Calculated properties

We ran PBEsol0 on SnRbCsI6 (F-43m) (remark: doubtful: it includes the strain energy of another functional's geometry) and found that its ΔH_mix relative to Cs2SnI6 (Fm-3m) and Rb2SnI6 (Fm-3m) is 0.171 meV atom⁻¹.